Computed values

crystal & space group & case & functional & remark & result \\
\hline
(101) surface of α-cristobalite SiO2 with 4.9 Q³ silanols/nm² & - & band of the Hf-O stretch of OH bonded to Hf (mixed with the bend of OH bonded to Hf; the 3rd highest in wavenumber of 3 such; 2 modes per cell) at the reacting site before the step Hf-O-H* + AlMe3 → Hf-O-AlMe2* + CH4 (earlier: HfCl4 binds at O-H and loses Cl as HCl, then H2O replaces the grafted group's Cl with OH, releasing HCl (three times)), slab model with a cell area of 1.6 nm² & rev-vdW-DF2 & such values missed their lab check in r2SCAN+rVV10 & harmonic band position averaged over modes with intensities as weights 531 1/cm \\
aqueous [Cu(C7H6N2)(H2O)5]²⁺ ion & - & octahedral, doublet, ligand bound by 1 ring N, protonated at ring N; ligand, in any protonation state: benzimidazole & B3LYP-D4/C-PCM with 12 explicit outer waters & - & mean Cu–N_ring bond distance 1.997 Å; average Cu–Ow bond distance 2.190 Å; number of hydrogen bonds donated to outer-sphere water molecules 10; number of solute–outer water hydrogen bonds with the solute as acceptor 3 \\
tetragonal (P42/nmc) Hf0.5Zr0.5O2 with Lu on 6.25% of the cation sites and compensating vacancies on 1.56% of the O sites & - & clamped to the polar phase's (111) plane at 0% biaxial strain, in its own lowest orientation, one quasi-random Hf15Zr15Lu2O63 cell & HSE06 on r²SCAN+rVV10 geometries & the same calculation in r2SCAN+rVV10 missed its lab check & energy relative to the polar orthorhombic Pca2_1 film 28.5 meV per formula unit \\
corundum-type gallium oxide & - & Al_i center, charge state +3 & PBEsol (partly with r²SCAN force constants) + T-matrix & not checked against measurements; the defect's scattering is probably a little low; a charged defect's resonance can depend on the cell's size & lowest resonant phonon-scattering frequency, sharp or broad, from the scattering phase shifts 3.1 THz \\
rutile tin dioxide & P4_2/mnm & C_O center, total magnetization (μB): 0 for q = 0, 1 for q = -1 & DFT-HSE06 & one charge is never the lowest (negative U); a lower electronic state was found & E(0/-) - E_VBM 2.10 eV; E_CBM - E(0/-) 0.76 eV \\
amorphous In-Ga-Zn oxide (In:Ga:Zn = 3:2:1) & - & 24 Ga atoms, defect-free, quenched sample 8 & DFT-r2SCAN & such values missed their lab check; a learned potential made the glass & average magnitude of the ⁷¹Ga quadrupole coupling constant C_Q over all Ga atoms 14.6 MHz; mean abs(C_Q) of ⁷¹Ga (15 sites, Ga–O CN = 4) 15.8 MHz; mean abs(C_Q) of ⁷¹Ga (9 sites, Ga–O CN = 5) 12.4 MHz \\
cubic cobalt aluminide & Pm-3m & one He atom captured by the Co monovacancy, He coordination: 8 Al + 6 Co & DFT-r2SCAN & not checked against measurements; run without spin, though r2SCAN would give the crystal moments & Eb of interstitial He to the vacancy (no ZPE, Eb > 0 for attraction) 3.78 eV; vacancy trapping energy of interstitial helium with zero-point correction (positive when trapping is favorable) 3.78 eV \\
single Ge vacancy in the near-interface region of HfO2 on (001)-oriented Ge & - & in Ge, 1.8 Å from interface 1 (upper Ge(001) face in contact with HfO2), site coordinated by 4 Ge & DFT-HSE06 & one site in one model; the defect moves or rebonds away from this site; includes a wider rearrangement of the stack; this method missed its lab check & ε(+3/+2) − E_VBM, Ge 0.03 eV; trap depth below the Ge conduction band, +3/+2 transition 0.63 eV; +3/+2 trap level above the valence band edge of amorphous HfO2 1.90 eV; Ec − E(+3/+2), amorphous HfO2 3.65 eV \\